Simulation summary

crystal & space group & theory & result \\
\hline
Li2HgCd & Fm-3m & r2SCAN with the coupling to phonons & Sommerfeld constant γ from r2SCAN 4.42 mJ/(mol K²) \\
CaNbVO6 & Cm & r2SCAN, of the electrons alone & birefringence δ 0.301; RI 2.109 \\
La2AcNpO8 & Cmcm & r²SCAN & density ρ 7.84 g cm⁻³; decomposition energy ΔE_d (compound minus competing phases) 6 meV atom⁻¹; E_coh 6.64 eV per atom \\
BaZrP2 & R-3m & r²SCAN & V/N 25.0 Å3/atom \\